DFT results

crystal & space group & system & lab value & method & remark & result \\
\hline
freestanding (110)-oriented cubic fluorite CeO$_2$ (Fm-3m) film 8 cation layers thick & - & +2% equibiaxial strain, adsorbate-free & - & LDA on r2SCAN+rVV10 geometries & not checked against measurements & surface energy (mean of both faces, relative to the equally strained crystal) 1.34 J/m²; energy relative to the bulk cubic (fluorite, Fm-3m) phase without strain 513.4 meV per cation; energy of the equally strained crystal that it was cut from relative to the bulk cubic (fluorite, Fm-3m) phase without strain 61.6 meV per cation; magnitude of the difference between its faces' vacuum levels 0.00 eV \\
cubic Co(223) slab & Fm$\bar{3}$m & miscut from (111), without reconstruction & Co (Fm-3m): mean surface energy = 2.282 J/m² (high temperature, near melting point) & LDA on rescaled PBEsol geometries & not checked against measurements & surface energy 3.00 J/m² \\
freestanding (110)-oriented film of rocksalt GaN (Fm-3m, 10 cation layers thick) & - & 5 adsorbed H$_2$O per face in a 2×2 cell (50 Å²) & - & LDA on r2SCAN+rVV10 geometries & the same calculation in r2SCAN+rVV10 missed its lab check & surface energy (mean of both faces, relative to the crystal and free H2O at 0 K) -2.68 J/m² \\
freestanding (001)-oriented antipolar Pbca ZrO$_2$ thin film with a thickness of 6 cation layers & - & Miller indices refer to a 10.1 × 5.3 × 5.1 Å cell, 2 O per 53 Å² cell on each surface replaced by 2 F each & - & LDA on r2SCAN+rVV10 geometries & not checked against measurements & surface energy (mean of both faces, relative to the crystal and free HF and H2O at 0 K) 0.07 J/m²; energy relative to the bulk monoclinic (P21/c) phase and free HF and H2O at 0 K 47.0 meV per cation; energy of the crystal that it was cut from relative to the bulk monoclinic (P21/c) phase 26.4 meV per cation; magnitude of the difference between its faces' vacuum levels 0.00 eV \\
substrate-free HfO$_2$ film 5 cation layers thick, cut parallel to the (101) plane of the tetragonal P42/nmc crystal & - & Miller indices refer to a 3.6 × 3.6 × 5.2 Å cell, 4 O per 45 Å² cell on each surface replaced by 2 F each & - & LDA on r2SCAN+rVV10 geometries & not checked against measurements; it may have no barrier to the lower form; only metastable & surface energy (mean of both faces, relative to the crystal and free HF and H2O at 0 K) -1.08 J/m²; energy relative to the bulk monoclinic (P21/c) phase and free HF and H2O at 0 K -185.9 meV per cation \\
freestanding (100)-oriented antipolar Pbca Hf$_{0.5}$Zr$_{0.5}$O$_2$ thin film with a thickness of 6 cation layers & - & hkl referred to a 10.0×5.2×5.1 Å cell, Hf/Zr alternating planes, each face with 1 × (2 N for 3 O) per 27 Å² & - & HSE06 on r2SCAN+rVV10 geometries & not checked against measurements & surface energy (mean of both faces, relative to the crystal and free NH3 and H2O at 0 K) 4.61 J/m²; energy relative to the bulk monoclinic (P21/c) phase and free NH3 and H2O at 0 K 1326.1 meV per cation; energy of the crystal that it was cut from relative to the bulk monoclinic (P21/c) phase 55.4 meV per cation; magnitude of the difference between its faces' vacuum levels 1.46 eV \\
a free-standing (101) film of 6 cation layers cut from rutile (P42/mnm) TiO2 & - & 2×1 cell, with 1 × (O replaced by 2 Cl) on each face per 50 Å² cell & - & PBEsol on r2SCAN+rVV10 geometries & not checked against measurements & surface energy (mean of both faces, relative to the crystal and free HCl and H2O at 0 K) 0.69 J/m²; energy change from the bare film (per O replaced by 2 Cl, taking up HCl and giving off H2O, negative if favorable) -1.360 eV; magnitude of the difference between its faces' vacuum levels 0.02 eV \\
a free-standing (110) film of 4 cation layers cut from rutile (P42/mnm) GeO2 & - & 2×1 cell, with 1 × (O replaced by 2 Cl) on each face per 36 Å² cell & - & one-shot HSE06 on r2SCAN+rVV10 orbitals and geometries & not checked against measurements & surface energy (mean of both faces, relative to the crystal and free HCl and H2O at 0 K) 0.60 J/m²; energy relative to the bulk rutile (P42/mnm) phase and free HCl and H2O at 0 K 167.5 meV per cation; energy change from the bare film (per O replaced by 2 Cl, taking up HCl and giving off H2O, negative if favorable) -0.955 eV; change in ionisation energy from the bare film (from the bulk band edge, mean of both faces) -0.10 eV \\